Computed values

r2SCAN gives CsSb$_2$F$_7$ in C2/c a net magnetization of 0.00 μB/atom.

r2SCAN gives Ir$_3$Np$_2$Ge in P6$_3$/mmc a net magnetization of 0.00 μB/atom.

r2SCAN predicts that Pd4Au3Sn in I4/mmm has a net magnetization of 0.00 μB/atom.

r2SCAN gives Ga$_2$Ca$_5$As$_6$ in Pbam a net magnetization of 0.00 μB/atom.

r2SCAN gives SnNi$_2$LaSb in P4/nmm a net magnetization of 0.00 μB/atom.

r2SCAN gives GaY$_3$O in Pnma a net magnetization of 0.39 μB/atom.

r²SCAN+D4 predicts that Sb$_2$TeSe$_2$ in R3m has a net magnetization of 0.00 μB/atom.

r²SCAN+rVV10 predicts that PtGeSe in Pca2$_1$ has a net magnetization of 0.00 μB/atom.

r2SCAN gives GaCo$_5$Mn$_6$ in P3m1 a net magnetization of 1.55 μB/atom.

B3LYP gives BiIn$_7$Zn$_8$P$_8$S$_8$ in R3m a net magnetization of 0.00 μB/atom.

r2SCAN predicts that FeY$_6$Sb$_2$ in P-62m has a net magnetization of 0.06 μB/atom.

r2SCAN gives Bi$_8$AuPd$_3$ in R-3 a net magnetization of 0.00 μB/atom.

r2SCAN gives Ba7MgRu16O48 in P31m a net magnetization of 0.00 μB/atom.

r2SCAN gives PdFe$_4$ in Fmmm a net magnetization of 2.30 μB/atom.

r²SCAN+D4 predicts that Bi$_3$SbTe$_6$ in P2$_1$/m has a net magnetization of 0.00 μB/atom.

r2SCAN predicts that KHg in P-1 has a net magnetization of 0.00 μB/atom.

r2SCAN gives MnLaN$_2$ in I-42d a net magnetization of 0.00 μB/atom.

r²SCAN+rVV10 gives HoRbP$_2$O$_7$ in P2$_1$/c (remark: 4f moments left out) a net magnetization of 0.00 μB/atom.

r2SCAN predicts that Sc$_2$AsS in R-3m has a net magnetization of 0.00 μB/atom.

r²SCAN+U predicts that Rb2LiFeF6 in Fm-3m has a net magnetization of 0.00 μB/atom.

r2SCAN gives In$_2$MgN$_2$ in R-3m a net magnetization of 0.00 μB/atom.

r2SCAN gives Mn5Si3-type Y$_5$Si$_3$ a net magnetization of 0.00 μB/atom.

r²SCAN+rVV10 gives AlSc$_3$O$_6$ in Ia-3 a net magnetization of 0.00 μB/atom.

r²SCAN+rVV10 gives RbSrNb2O6 in P4/mmm a net magnetization of 0.00 μB/atom.

r2SCAN gives Sn$_2$Mg$_6$Sr in P4/mmm a net magnetization of 0.00 μB/atom.

r2SCAN predicts that Co$_5$Sc$_2$B$_4$ in Pbam has a net magnetization of 0.36 μB/atom.

r2SCAN gives GaRhSc$_2$ in P4/mmm a net magnetization of 0.00 μB/atom.

r²SCAN+rVV10 gives D024 Pd$_3$Hf a net magnetization of 0.00 μB/atom.

r2SCAN predicts that double perovskite YBa$_2$SbO$_6$ has a net magnetization of 0.00 μB/atom.

r2SCAN gives MoLiN$_2$ in P6$_3$/mmc (remark: the magnetic order is undecided) a net magnetization of 0.07 μB/atom.

r2SCAN gives Ni$_2$MgCe$_2$ in P4/mbm (remark: the magnetic order is undecided) a net magnetization of 0.23 μB/atom.

r2SCAN gives PdNi$_2$Te$_4$ in Fd-3m a net magnetization of 0.06 μB/atom.